Calculated properties

[PBEsol] fluorite-type In2Pt, under +1.5% shear between [110] and [001]: lowest zone-centre optic mode frequency (negative when imaginary) = 136.8 1/cm
[r²SCAN] CsGeIO6 [P312, no. 149]: E_f = -1.2 eV/atom
[r²SCAN] Ag2GeHgTe4 [I-4, no. 82]: lowest zone-centre optic mode frequency (negative when imaginary) = 20.18 1/cm
[PBEsol] AlCaPdSi2 [I-4m2, no. 119], +2.4% isotropic strain within the (100) plane: lowest zone-centre optic mode frequency (negative when imaginary) = 84.16 1/cm
[r²SCAN] Ga4P4SZn [R3m, no. 160], +1.5% isotropic strain within the (11-20) plane: cell volume per atom = 21 A^3/atom
[r²SCAN] Cl4MgNa2 [Cmmm, no. 65]: theoretical E_gap = 6.1 eV
[MACE-MPA-0 (machine-learned potential)] Na2O4Pd3 [Immm, no. 71], ε_[001] = -1%, uniaxial: lowest zone-centre optic mode frequency (negative when imaginary) = 77.61 1/cm
[PBEsol] Y2CoRu3P4 [C222], +1% biaxial strain in the (001) plane: lowest zone-centre optic mode frequency (negative when imaginary) = 101.3 1/cm
[PBEsol] B4Mo3 [Immm, no. 71]: E_f = -0.5 eV/atom
[r²SCAN] AgAu2In6Ni3 [R-3, no. 148] (remark: without LO-TO splitting): highest Γ-point phonon frequency = 221 1/cm
[HSE06] ordered Mg2LaAl0.5In0.5O [I4/mmm, no. 139]: theoretical E_gap = 0.0 eV
[B1WC] GaNiTa [F-43m, no. 216], -1% isotropic strain within the (001) plane: theoretical E_gap = 0.6 eV
[AM05] Co4Fe3Ge [P4/mmm, no. 123], at p = 8 GPa: cell volume per atom = 11 A^3/atom
[PBEsol] Na2SiN2 [C2/m] (remark: doubtful: it relaxed to a cell whose proportions differ from the given one's by over 8%): theoretical E_gap = 0.1 eV
[rVV10] ClScSe [Pmmn, no. 59] (remark: without LO-TO splitting): highest Γ-point phonon frequency = 306 1/cm
[vdW-DF2] HfMn4Zn [F-43m, no. 216]: cell volume per atom = 14 A^3/atom